Simulation summary

AcAlF6 (#132) by r2SCAN+rVV10 -> calculated electronic band gap 7.85 eV
RbNbO3 (#217) by r2SCAN+rVV10 -> ΔE_f -2.76 eV per atom
Li2AgBi (#216) by r2SCAN -> volumetric mass density 7.01 g/cm³, E_hull (compound itself excluded from the hull) 31 meV atom⁻¹, cohesive energy (E_coh) 2.47 eV per atom, total DOS at the Fermi energy 0.008 per eV per atom
Na2GeWO6 (R-3) by r2SCAN -> volumetric mass density 6.30 g/cm³, E_hull (compound itself excluded from the hull) 57 meV atom⁻¹, cohesive energy (E_coh) 5.23 eV per atom
Cs2Cu3CdSe4 (#115) by r2SCAN -> ΔE_f -0.72 eV per atom
LiTi4MnBi2 (#140) by PET-OMat, harmonic, on a structure that the potential relaxed and DFT didn't -> frequency of the softest zone-centre optic mode with a machine-learning interatomic potential (negative when imaginary) -61 1/cm, highest Γ-point phonon frequency without LO-TO splitting (machine-learning potential) 469 1/cm, minimum phonon frequency over cell-doubling q-points with a machine-learned interatomic potential (negative values denote imaginary frequencies) -62 1/cm, largest imaginary phonon frequency from a machine-learning potential (given as negative, 0 if none) -62 1/cm, maximum phonon frequency (machine-learning potential) 470 1/cm
Si2O3ClF (P3) by r2SCAN+rVV10 (remark: without LO-TO splitting) -> highest phonon wavenumber at q = 0 (without LO–TO splitting) 1153 1/cm
MnSc2CrO7 (#12) by r2SCAN -> largest local moment 2.56 μB, magnetisation μ_0M 0.53 T, FM stabilisation energy against the most favourable competing order 6 meV per magnetic atom
Ba3NiCmO6 (#167) by r2SCAN -> volumetric mass density 7.61 g/cm³, cohesive energy (E_coh) 5.49 eV per atom, total DOS at the Fermi energy 0.505 per eV per atom
LaBiOS2 (#12), no spin by PBE -> ΔE_f -1.76 eV per atom
CsNdZnTe3 (#63) by PBE -> ΔE_f -1.11 eV per atom
KBaBe4As4 (#123) by PBE -> volumetric mass density 4.27 g/cm³, E_hull (compound itself excluded from the hull) -35 meV atom⁻¹, cohesive energy (E_coh) 3.42 eV per atom, total DOS at the Fermi energy 0.22 per eV per atom
RuIr2Zn (P-6m2) by PBE -> atomic volume 14.2 Å^3/atom
Hf3NiCu2Ga3 (#189) by r2SCAN -> calculated electronic band gap 0.00 eV
PbThO3 (#12), no spin by r2SCAN+rVV10 -> volumetric mass density 9.45 g/cm³, cohesive energy (E_coh) 6.53 eV per atom
Li5BrCl4 (#166) by PBE -> total magnetic moment per atom 0.00 μB per atom
Ti2Tc (#139) by r2SCAN -> ΔE_f -0.40 eV per atom
BiGaIrO6 (#149) by r2SCAN -> atomic volume 12.5 Å^3/atom
SrAlGe (P63/mmc) by r2SCAN -> atomic volume 25.5 Å^3/atom
Tl2HgO2 (C2221) by r2SCAN+rVV10 -> calculated electronic band gap 1.66 eV
K2PdClF3 (#1) by r2SCAN -> volumetric mass density 3.13 g/cm³, E_hull (compound itself excluded from the hull) 29 meV atom⁻¹, cohesive energy (E_coh) 3.56 eV per atom
CdZnTe2 (#160) by r2SCAN+rVV10 -> ΔE_f -0.50 eV per atom
GaCrO3 (#148) by r2SCAN+U -> atomic volume 9.7 Å^3/atom
LiYTi2O6 (#146) by HSE06 -> calculated minimum vertical gap between the valence and conduction bands 5.46 eV